Computed values

Sn diffusion along the Σ5(210)[001] STGB in fcc Rh by RPBE (remark: the same calculation in r2SCAN missed its lab check) -> diffusion barrier of the Sn_RhV_Rh pair along [001] 1.48 eV, diffusion barrier of the Sn_RhV_Rh pair along [1-20] 1.94 eV, activation energy for migration of the Sn interstitial or interstitialcy along [001] 1.23 eV, activation energy for migration of the Sn interstitial or interstitialcy along [1-20] 1.69 eV
slab of hexagonal wurtzite Ga0.67Sc0.33N(0001) in contact on both sides with the (0001) surface of short-circuited rhenium electrodes, 8 cation planes thick, ordered alloy with zigzag chains of the rarer cation, hcp Re strained to fit the film, single domain by r²SCAN+rVV10 (remark: this method missed its lab check; an interface reacted; includes any change in the interface's bonding) -> Φn(P away from electrode) − Φn(P toward electrode) -0.15 eV, effective screening length -0.006 angstrom
monoclinic hafnium oxide (P21/c), interstitial W, net spin 1 μB at charge -1 and 0 μB at charge -2 by DD-r²SCAN (remark: the host also self-traps holes; such values missed their lab check) -> vertical emission energy for radiative hole capture at charge state -2 4.87 eV
CHCHCO/Ir(100) adsorption system by optB88-vdW//rev-vdW-DF2 (remark: the same calculation in rev-vdW-DF2 missed its lab check) -> formation energy taking CH4(g), H2O(g) and H2(g) as reference states 2.84 eV
Cl_O defect in a-In-Ga-Zn-O with a cation ratio of In:Ga:Zn = 2:3:1, mean over sites by HSE06 (relaxed in HSE06) + transition-state theory with r²SCAN prefactors (remark: a learned potential made the glass; not checked against measurements; a lower hop is often missed; one hop doesn't show how mobile it is) -> log10(rate/s⁻¹) of the lowest-barrier Cl hop to a new site, q = +1, T = 100 °C -3.7, log10(rate/s⁻¹) of the lowest-barrier Cl hop to a new site, q = +1, T = 250 °C 1.2, log10(rate/s⁻¹) of the lowest-barrier Cl hop to a new site, q = +1, T = 400 °C 3.9
Si(100)-(2×1), with one H on each dimer atom, band of the O-C stretch of CH3 bonded to O (mixed with the symmetric Hf-O stretch of O bonded to C and Hf; the higher in wavenumber of 2 such; one mode per cell) at the reacting site after the step Si-H* + Hf(OMe)4 → Si-Hf(OMe)3* + MeOH, 1.2 nm² cell by rev-vdW-DF2 (remark: the product may have lower forms) -> harmonic vibrational frequency 1189 1/cm
4H-SiC (P63mc), Ga on Si's site next to a vacancy of Si, on the hexagonal site of Si and the hexagonal site of Si, net spin 2 μB at charge -1 and 3 μB at charge -2 by HSE06 (remark: the same atoms are lower as another defect; the spin is unsure; may be a broken-symmetry spin state; the pair isn't bound at some charges) -> generalized coordinate change ΔQ, charge states -1/-2 0.66 amu^½ Å, maximum displacement of any atom between the q = -1 and q = -2 geometries 0.06 angstrom
gas-phase silylation Ti(CH3)2Cp2 + SiH4 → Ti(SiH3)(CH3)2Cp + CpH by PW6B95-D3(BJ)//ωB97X-D3(BJ) (remark: not checked against measurements; part of the path wasn't followed, so the barrier may be higher) -> enthalpic barrier at 298 K from infinitely separated reactants along the singlet reaction path 189.9 kJ/mol
gaseous MoFCl3, name: trichlorofluoromolybdenum by binary-encounter-Bethe (BEB) theory on G0W0 levels//ωB97X-D3(BJ) (remark: not checked against measurements) -> total electron ionization cross section at 10 eV 0.0612 Å², total electron ionization cross section at 12 eV 0.292 Å², total electron ionization cross section at 15 eV 1.89 Å², total electron ionization cross section at 20 eV 5.63 Å², total electron ionization cross section at 30 eV 10.7 Å², total electron ionization cross section at 50 eV 14.7 Å²
α-Al2O3 (R-3c), C on O's site next to a vacancy of O, net spin 1 μB at charge -1 and 0 μB at charge -2, in a metastable form at charge -2 by DD-r²SCAN (remark: such values missed their lab check) -> vertical optical emission energy, conduction band to defect, charge -1 before capture 1.96 eV, vertical optical transition energy for electron ionization at q = -2 4.79 eV, vertical emission energy for radiative hole capture at charge state -2 5.36 eV, vertical photoionization energy for hole emission from charge state -1 8.19 eV
nickel monosilicide (NiSi) (Pnma), interstitial Nb by r2SCAN (remark: not checked against measurements; it pushes an atom of Ni off its site) -> solution energy of Nb relative to bulk Nb 2.48 eV
HfZrO4 (Pc), Mn on Hf's site, polar orthorhombic phase, Hf and Zr in alternate (001) planes, charge -2, spin 5/2, about C1 symmetry, nucleus: Zr with 7 O at 2.06 to 2.26 Å, 3.43 Å from the atom with the most spin by DD-PBE0 on HSE06 geometries -> spin-up minus spin-down electron count in the atom's Voronoi cell 0.002 electrons
cadmium sulfide (CdS) (F-43m), in tension along [110], other stresses relaxed by r2SCAN -> relative change in volume ΔV/V0 under 15% tensile strain -0.4 %, relative change in volume ΔV/V0 under 17.5% tensile strain -1.9 %, relative change in volume ΔV/V0 under 20% tensile strain -3.9 %, relative change in volume ΔV/V0 under 22.5% tensile strain -7.2 %
zero-bias MIM junction of FE ZrO2(001) (Pca2_1) with Mo(110) on both sides, 8 cation planes thick, bcc Mo strained to fit the film, abrupt single-domain model, polarization counted from cubic fluorite, with 1/2 O added and 1/2 H added for each outermost cation at its top interface, polarized toward the top interface by LDA on r²SCAN+rVV10 geometries (remark: not checked against measurements; includes any change in the interface's reconstruction) -> uncorrected OH incorporation energy at the interface, relative to the stoichiometric interface and to O2 and H2 at 0 K -5.19 eV per OH added
In-Ga-Zn oxide (amorphous, 1:3:6 metal atomic ratio), O atom (bonded to 1 Ga and 3 Zn; to 1 Ga and 2 Zn without the defect; 3.46 Å from the defect) at interstitial H (charge -1; as a hydroxyl; nearest metals Zn at 2.4 Å, Zn at 2.4 Å, Ga at 2.6 Å, In at 2.7 Å and Ga at 3.0 Å) by HSE06 on r²SCAN geometries (remark: such values missed their lab check; a learned potential made the glass; metals trap two of the electrons, and in HSE06 such forms are almost never as stable as charge +1; includes a lasting rearrangement of the glass; the sign means little, as η is near 1) -> C_Q (e²qQ/h) of ¹⁷O -2.54 MHz
perovskite BaTiO3 with 1 K for Ba and 1 Nb for Ti in 8 formula units, one quasi-random cell, stress-free, space group Cm, pseudocubic axes a ≤ b ≤ c, single domain at 0 K and fixed strain by LDA (remark: the same calculation in r2SCAN+rVV10 missed its lab check; the cell is polar, so this may be a frozen ferroelectric's response) -> smallest principal component of the static permittivity tensor 53.9, middle eigenvalue of the static dielectric tensor 88.0, highest principal value of the static permittivity tensor 90.5
Al–ligand bond scission on Al-terminated Ni2Al3(10-11) (Al(CH3CH(CH2)CH3)F2* → AlF2* + CH3CH(CH2)CH3*) by optB88-vdW//rev-vdW-DF2 (remark: the same calculation in rev-vdW-DF2 missed its lab check) -> forward activation barrier from the adsorbed reactant 0.70 eV, ETS − E(gas-phase reactant) -1.89 eV
HfOF2 (amorphous), reaction Hf* + F* + HCOOH(g) → Hf(HCOO)* + HF(g) at a top Hf atom (originally bonded to 6 F), 1.39 nm² cell by r²SCAN+rVV10 (remark: not checked against measurements; one site of one small amorphous model) -> ligand-uptake reaction energy -0.35 eV
platinum dialuminide (PtAl2) (Fm-3m), vacancy-mediated Rh diffusion, on Al's site, paired with a vacancy of Al by r2SCAN (remark: not checked against measurements) -> impurity–vacancy binding energy (positive if attractive) 1.02 eV
zinc-blende AlAs (F-43m), Si on Al's site next to Si on Al's site, charge 0, Cs symmetry, local vibrational mode: the 6th highest of 6 found about its light atoms, in a phonon gap by r2SCAN (remark: the defect has a further local mode, which wasn't calculated) -> fractional contribution to the mode's kinetic energy from the defect silicon atom whose nearest arsenic neighbour is further away 0.53, fraction of the mode's kinetic energy on an As atom 2.40 Å from the defect's Si (largest fraction among 3 such atoms) 0.10, mode kinetic energy fraction on As at 2.40 Å from the defect Si atom (2nd highest value among 3 such neighbors) 0.09, mode kinetic energy fraction on As at 2.40 Å from the defect Si atom (3rd highest value among 3 such neighbors) 0.08, squared amplitude of the normalized mass-weighted eigenvector on an As atom close to the defect 0.02, angle between the displacement and a ⟨111⟩ direction for the defect Si farther from its nearest As 1 degrees
uncoated rutile-phase TiO2(110), ordered monolayer of the thiol C6HF5S (R-SH → RS* + H*, R = pentafluorophenyl, H* on a surface anion), 3.49 molecules per nm², 2 per cell by rev-vdW-DF2 (remark: this kind of calculation missed its lab check; sensitive to the slab's thickness; such tilts were far too large; not every molecule is bonded to the surface; protons moved, so the layer isn't quite the equation's product) -> average inclination of the tails to the substrate normal 49.5 degrees
HfN (Fm-3m), free-standing 0.48 nm thick (110) film, 3 atomic layers by PBEsol on rescaled r²SCAN geometries (remark: this method missed its lab check on elements' work functions) -> work function 3.71 eV
iridium monosilicide (IrSi) (Pnma), Ge solute, rich limits set by the pure elements or spontaneous vacancies, ignoring other compounds by r2SCAN (remark: not checked against measurements; a lower, disordered structure isn't counted; this route is in doubt) -> equilibrium activation energy for diffusion by the interstitial mechanism, relative to its most stable site (Ir-rich limit) 4.15 eV, equilibrium activation energy for diffusion by the interstitial mechanism, relative to its most stable site (Si-rich limit) 2.76 eV
barium titanate (BaTiO3) (P4mm), tetragonal perovskite structure, in shear on (010) along [101], other stresses relaxed by r2SCAN (remark: in r2SCAN the structure is unstable, or nearly so, even before it's strained) -> relative change in shear-plane spacing at 1.4% shear strain 2.3 %
c-indium oxide, Bi dopant on an In site, charge +1, spin 1/2, on the In site with 6 O at a mean 2.19 Å, about C2 symmetry, nucleus: In with 6 O at 2.12 to 2.26 Å, 3.42 Å from the atom with the most spin, mean of 2 alike by DD-PBE0 on HSE06 geometries -> spin-up minus spin-down electron count in the atom's Voronoi cell -0.001 electrons
hydroxylated (101) face of α-cristobalite SiO2 with 4.9 OH nm⁻² present as single silanols, band of the O-H stretch of weakly hydrogen-bonded OH bonded to Si (the lower in wavenumber of 2 such; 2 modes per cell) at the reacting site before the step O-SiMe3* + Si2Cl6 → O-Si(SiCl3)Cl2* + SiMe3Cl (earlier: SiMe3(NMe2) binds at O-H and loses NMe2 as HNMe2; SiCl3 = trichlorosilyl), 1.6 nm² cell by PBEsol (remark: not checked against measurements; rough, from few k-points) -> infrared band strength per cell, summed over the two in-plane axes 1100 km/mol
copper (Cu) (Fm-3m), ordered alloy with Rh substituting for 1 of 16 Cu atoms, neutral Cu15Rh cell of symmetry Im-3m by r2SCAN -> lattice constant a_avg expressed for the parent unit cell 3.592 angstrom
clean Ru(0001), band of the bend of CH bonded to two C and Ru (the 2nd highest in wavenumber of 6 such; one mode per cell) at the reacting site after the step RuCp2 → C10H9Ru* + H* (RuCp2 dissociates at a C-H bond of a ring), 1.0 nm² cell by PBEsol (remark: not checked against measurements; the product may have lower forms) -> per-cell infrared absorption intensity for light polarized normal to the surface 0.0 km/mol
Ti2AlN (P63/mmc), Bi dopant on an Al site by r2SCAN (remark: not checked against measurements) -> heat of solution of bismuth (references: bulk Bi and bulk Al) 1.03 eV
ZB indium phosphide, P vacancy defect complexed with a Si dopant on an In site, in its lowest form at each charge by r2SCAN -> lowest eigenvalue of the elastic dipole tensor in charge state +1, with the Fermi level at the VBM (positive for lattice expansion) -16.8 eV, middle of the three eigenvalues of the elastic dipole P, charge state q = +1, Fermi level pinned at the VBM, P > 0 for expansion -10.7 eV, maximum eigenvalue of the elastic dipole tensor Pij for q = +1 and EF = E_VBM (positive = expansive) -1.2 eV
In-Ga-Zn oxide (amorphous, 10:1:1 metal atomic ratio), In atom (bonded to 5 O; 3.78 Å from the defect) at an O vacancy (charge 0; the missing O was bonded to 4 In; nearest metals In at 1.5 Å, In at 1.9 Å, In at 2.4 Å, In at 2.6 Å and In at 3.7 Å) by r2SCAN (remark: such values missed their lab check, which had only other elements; a learned potential made the glass; includes a lasting rearrangement of the glass) -> C_Q (e²qQ/h) of ¹¹⁵In 153 MHz, quadrupolar asymmetry 0.72
zero-bias MIM junction of FE Hf0.5Zr0.5O2(001) (Pca2_1) with W(110) on both sides, 8 cation planes thick, ordered alloy, bcc W strained to fit the film, abrupt single-domain model, polarization counted from cubic fluorite, with Ru in place of the metal of the electrode's first plane at its top interface, polarized away from the top interface by PBEsol with a finer k-mesh on r²SCAN+rVV10 geometries (remark: the same calculation in HSE06 missed its lab check) -> electron barrier Φe at the interface with negative bound polarization charge 1.69 eV, Φn (P pointing toward the interface) 1.76 eV, hole barrier Φh at the interface with negative bound polarization charge 2.35 eV, depth of the valence-band maximum below the electrode Fermi level (P toward the interface) 2.28 eV